First-principles data

Formula, Case, Functional, Remark, Energy of the heaped or upright form less the flat-lying form [eV]
a 2-atom Ni cluster on monolayer MoS2, unreacted with the surface, r²SCAN+rVV10, this method missed its lab check, 1.69
"Al_6 on Si(111) terminated with 1 ML CH3, counted as one CH3 per top Si atom", no reaction with the surface, rev-vdW-DF2, the same calculation in r2SCAN+rVV10 missed its lab check, -0.71
4-atom tin nucleus on clean TiN(111) (Ti-terminated), no reaction with the surface, r²SCAN+rVV10, this method missed its lab check; the program warned about an electronic state; the slab's magnetism may be an artefact, 0.93
a 6-atom Co cluster on α-cristobalite SiO2(101) with 4.9 F per nm², unreacted with the surface, HSE06+D3(BJ)//r²SCAN+rVV10, the same calculation in r2SCAN+rVV10 missed its lab check; the program warned about an electronic state, -1.49